First-principles data

[PBEsol on HSE06 geometries] 4H-silicon carbide, complex of a substitutional B impurity at the C site and a substitutional S impurity at the C site, 4H polytype, charge 0, spin 1/2, on the hexagonal site of C and the quasi-cubic site of C, about C1 symmetry, nucleus: S with 4 Si at 2.16 to 2.28 Å, part of the defect, 2.28 Å from the atom with the most spin (remark: probably depends on the cell's size): C_Q(³³S) = 3.57 MHz, N↑ − N↓ in the atom's Voronoi cell = 0.024 electrons
[RPBE//rev-vdW-DF2] the reaction Co(CH2CHCH2)(CO)3* + H* → Co(CO)3* + CH3CHCH2* on Si-terminated CoSi2(111) precovered with 8.1 H per nm², 1.49 nm² cell (remark: the layer has a lower arrangement that the search missed; the barrier may be far too high, as the path may not begin at the reactant's lowest pose; only an estimate, as no saddle converged): activation energy relative to the separately adsorbed reactants = 1.86 eV
[harmonic transition-state theory on optB88-vdW//rev-vdW-DF2] formation of cyclo[C(CH2CH)CHCHCHCH]* and H* from cyclo[C(CH2CH2)CHCHCHCH]* on the Ir(100) facet (remark: the same calculation in rev-vdW-DF2 missed its lab check on barriers): log10 of the forward rate constant in s⁻¹ at 200 °C = 11.6, log10 of the forward rate constant in s⁻¹ at 300 °C = 11.8, log10 of the forward rate constant in s⁻¹ at 400 °C = 12.0, log10(k_rev/s⁻¹) at 300 °C, per site at unit coverages = 7.1
[HSE06 hybrid DFT] β-gallium oxide (space group C2/m, monoclinic), complex of a substitutional Fe impurity at the Ga site and a H interstitial defect, charge 0, spin 2, on the Ga site with 6 O at a mean 2.00 Å, about C1 symmetry, nucleus: O with 1 H at 0.99 Å, 2 Ga at 1.90 to 2.07 Å and 1 Fe at 2.30 Å, 2.3 Å from the atom with the most spin: ¹⁷O principal hyperfine coupling constant (smallest in magnitude) = -8.74 MHz, ¹⁷O A-tensor eigenvalue of intermediate magnitude = -8.95 MHz, ¹⁷O A-tensor eigenvalue of largest magnitude = -13.2 MHz, core correction A_1c to the ¹⁷O Fermi-contact hyperfine coupling = 0.46 MHz